| compound | space group | system | functional | result |
|---|---|---|---|---|
| Bi$_{2}$ZrMg | R$\bar{3}$m, #166 | +1% [0001] uniaxial strain, lateral dimensions fixed | DFT-PBE | density of states within about 0.2 eV of the Fermi level 0.454 states/eV per atom; mean Fermi velocity 4.792 10⁵ m/s |
| AlCr$_{3}$B$_{4}$ | Pmmm, #47 | uniaxially strained by -1.5% along [010] | DFT-PBEsol | density of states within about 0.2 eV of the Fermi level 0.479 states/eV per atom; energy relative to the unstrained cell 3.210 meV/atom; uniaxial stress, positive in tension -7.960 GPa |
| CoFeO$_{4}$ | - | sheet | DFT-PBEsol | density of states within about 0.2 eV of the Fermi level 0.597 states/eV per atom; spin polarisation near the Fermi level -90.62 %; largest spin moment on one atom 1.993 μB |
| NaCl-type GaAs | - | - | r2SCAN+D3(BJ) | density of states within about 0.2 eV of the Fermi level 0.522 states/eV per atom; mean Fermi velocity 9.258 10⁵ m/s; energy relative to the zinc blende structure 374.3 meV/atom |
| TiNbGe$_{2}$ | Cmmm, #65 | - | DFT-PBEsol | density of states within about 0.2 eV of the Fermi level 0.550 states/eV per atom; mean Fermi velocity 3.953 10⁵ m/s |
| WP | P$\bar{6}$m2, #187 | - | DFT-PBE | density of states within about 0.2 eV of the Fermi level 0.401 states/eV per atom; mean Fermi velocity 6.564 10⁵ m/s |
| NbVC$_{2}$ | R$\bar{3}$m, #166 | - | DFT-PBE | density of states within about 0.2 eV of the Fermi level 0.515 states/eV per atom |
| MoTi$_{2}$NbN$_{4}$ | P4/mmm, #123 | in the unit cell of HfTi$_{2}$MoN$_{4}$ | DFT-PBE | density of states within about 0.2 eV of the Fermi level 0.564 states/eV per atom |